DFT results

With r2SCAN with spin–orbit coupling, we obtain for SrSO₄ in I4₁/a, tetragonal a valence spin splitting of 0.00 meV, a valence spin splitting coefficient α of 0.00 eV Å, a conduction spin splitting of 0.00 meV and a conduction spin splitting coefficient α of 0.00 eV Å. Calculations on C8H13N3O5 in P21 with r2SCAN with spin–orbit coupling yield a valence spin splitting of 0.00 meV and a conduction spin splitting of 0.00 meV.